First-principles data

r2SCAN meta-GGA predicts that SrCrMoO7 (Aem2) has an elastic shear modulus of 14.2 GPa and an elastic modulus of 35 GPa.
DFT (PBE) predicts that Tb4Ni5Ga3 (Pm) has an elastic shear modulus of 24.2 GPa and an elastic modulus of 67 GPa.
r2SCAN+rVV10 gives CsBiS2 (R-3m) an elastic shear modulus of 24 GPa and an elastic modulus of 60 GPa.
DFT (PBE) gives GdMg2Pd (Cmcm) an elastic shear modulus of 27.1 GPa and an elastic modulus of 70 GPa.